## Mg4Pd3In in P4/mmm, Ag substituting for Mg, 1 in 16
HISS results
average DOS within approximately ±0.4 eV of the Fermi level: 0.263 states/eV per atom

## Sc3As2S, thin (010)-oriented layer, about 8 Å thick, with La for the outermost Sc
HSE results
work function φ: 3.82 eV

## MgTa2O6 (magnesium tantalate) in #136, Ge_Mg, 1 in 4
GGA-PBEsol results
substitution energy E_sub: 4.50 eV

## ZrSiO4 in I41/amd, Ir substituting for Zr, 1 in 6
DFT-LDA results
total spin moment per cell: 1 μB
maximum atom-resolved spin moment: 0.634 μB